Computed values

We ran optB88-vdW//rev-vdW-DF2 on HCOO(ads) on O-precovered Mo(110) with an O areal density of 10.7 × 10^14 cm⁻² (slab cell with a surface area of 1.12 nm²) (remark: the same calculation in rev-vdW-DF2 missed its lab check on clean surfaces; the layer has a lower arrangement that the search missed) and found that its energy of formation from H₂O(g), CH₄(g) and H₂(g) is 0.09 eV and its change in adsorption energy relative to the clean surface (positive = weaker binding) is 0.35 eV.
We ran rev-vdW-DF2 on Al(Me-amd) adsorbed on Rh(111) (Me-amd: N,N'-dimethylacetamidinate) (remark: this method missed its lab check) and found that its formation energy relative to Al(s), CH₄(g), NH₃(g) and H₂(g) is 1.34 eV.
We ran rev-vdW-DF2 on Ti(CH3CH(CH3)O)3(CH3C(CH3)O) adsorbed on N/Ti-terminated TiN(100) (remark: this method missed its lab check) and found that its formation energy relative to Ti(s), CH₄(g), H₂O(g) and H₂(g) is 1.43 eV.
When interstitial F in amorphous InGaZnO4 (cooled at 270 K/ps) (at a site where it rests at charge -1 as a fluoride ion, with F bonded to Ga at 1.98 Å, In at 2.18 Å, Fermi level at the conduction band minimum, against ½F2) is calculated with HSE06 (remark: a learned potential made the glass; not checked against measurements; one site in one model), the formation energy of the defect in the -1 charge state is -3.30 eV.
When Ru(10-11) with adsorbed CCHC(C)CHC is calculated with RPBE//rev-vdW-DF2 (remark: the same calculation in rev-vdW-DF2 missed its lab check), the E_form using CH₄ gas and H₂ gas as references is 7.33 eV.
We ran rev-vdW-DF2 on SiF₂I adsorbate on Si-terminated RhSi(011) with the MnP structure (lattice axes b < a < c) (remark: this method missed its lab check; some starts fell apart, so it may be short-lived) and found that its formation energy w.r.t. HF(g) + SiH₄(g) + HI(g) + H₂(g) is -4.56 eV.
When CCCC(CF)O* on Al-terminated θ-CuAl₂(001) is calculated with RPBE//rev-vdW-DF2 (remark: the same calculation in rev-vdW-DF2 missed its lab check; the surface itself rearranges), the formation energy w.r.t. CH₄(g) + H₂O(g) + HF(g) + H₂(g) is 10.07 eV.
When Cu(111) with adsorbed CH₃N is calculated with optB88-vdW//rev-vdW-DF2 (remark: the same calculation in rev-vdW-DF2 missed its lab check), the energy of formation from CH₄(g), NH₃(g) and H₂(g) is 1.48 eV.
We ran HSE06 on nitrogen substituting for oxygen in amorphous indium gallium zinc oxide (In:Ga:Zn = 4:1:1) (on a threefold O site with Ga (1.85, 1.87 Å) and In (2.13 Å) neighbors in the defect-free host, Fermi energy at the conduction band edge, with respect to ½N₂ and ½O₂) (remark: a learned potential made the glass; not checked against measurements, and a related check on crystals missed; one site in one model) and found that its formation energy of the defect in the +1 charge state is 5.60 eV and its formation energy of the defect in the -1 charge state is 4.27 eV.
We ran r²SCAN on O at an interstitial site in amorphous In-Ga-Zn oxide (In:Ga:Zn = 3:1:1 at. ratio) (at a site where it rests at charge 0 as a peroxide ion, with O bonded to Zn at 1.97 Å, Ga at 2.04 Å, and O bonded to In at 2.09 Å, In at 2.19 Å, Fermi level at the conduction band minimum, against ½O2) (remark: a learned potential made the glass; not checked against measurements, and a related check on crystals missed; a single hole may be bound too weakly; one site in one model) and found that its formation energy of the defect in the -1 charge state is 0.78 eV.
We ran optB88-vdW//rev-vdW-DF2 on Ir(cyclo[C(CHCH3)CHCHCHCH])(chd) adsorbed on Ir(211) (chd: 1,3-cyclohexadiene) (remark: the same calculation in rev-vdW-DF2 missed its lab check) and found that its formation energy E_f with respect to solid iridium and gaseous CH₄ and H₂ is 8.84 eV.
When oxygen vacancy near the Al₂O₃/Ge(001) interface (3.4 Å into the amorphous Al2O3 from interface 2, the lower (001) face of Ge against Al2O3, at a site bonded to 3 Al, Fermi level at the VBM of Ge, against O2 molecules) is calculated with HISS (remark: one site in one model; a nearby site is lower; a lower state of another sort isn't counted; includes a wider rearrangement of the stack; not converged with the cell's size; a lower structure may be missing; not checked against measurements), the formation energy, charge state +2 is 4.36 eV.
We ran DD-PBE0 on Cl at an interstitial site in amorphous In-Ga-Zn oxide (In:Ga:Zn = 2:1:1 at. ratio) (where at charge -1 it settles as chloride, Cl forming 2.58 Å and 2.65 Å bonds to In, Fermi level at the bottom of the conduction band, ½Cl₂ as the reference state) (remark: a learned potential made the glass; not checked against measurements; one site in one model) and found that its formation energy of the defect in the -1 charge state is -2.00 eV.
We ran RPBE//rev-vdW-DF2 on COH(ads) on CoSi₂(111) with Si termination (remark: the same calculation in rev-vdW-DF2 missed its lab check) and found that its energy of formation from CH₄(g), H₂O(g) and H₂(g) is 2.73 eV.
We ran HSE06 (relaxed in HSE06) on chlorine substituting for oxygen in amorphous indium gallium zinc oxide (In:Ga:Zn = 2:3:1) (relative to half a molecule each of Cl₂ and O₂, electron chemical potential at the CBM, O site with original nearest neighbours Ga at 1.87, 2.04 Å and In at 2.26, 2.41 Å) (remark: a learned potential made the glass; not checked against measurements; one site in one model; may include the glass's own relaxation) and found that its formation energy of the defect in the +1 charge state is 2.11 eV and its formation energy of the defect in the -1 charge state is 3.64 eV.
We ran rev-vdW-DF2 on atomic H adsorbed on Si-terminated tetragonal MoSi2(112) precovered with 4.0 N(CH3)2 per nm² (slab cell with a surface area of 1.24 nm²) (remark: this method missed its lab check on clean surfaces) and found that its formation energy E_f with respect to gaseous H₂ is -0.35 eV and its change in adsorption energy relative to the clean surface (positive = weaker binding) is 0.17 eV.